{"compound": "aqueous [Sn(C3H2O4)(OH)3(H2O)]⁻", "system": "distorted octahedral, singlet, ligand bound by 2 carboxyl O; ligand, in any protonation state: malonate", "method": "ωB97M-V/SMD//B3LYP-D4 with no outer waters", "lowest tin–carboxyl oxygen Wiberg bond order": 0.41, "highest Sn–O(carboxyl) Wiberg bond order": 0.42, "Sn–OH Wiberg bond index (min)": 0.59, "largest Wiberg index between tin and any coordinated OH⁻": 0.60, "Sn–O(H2O) WBI": 0.26}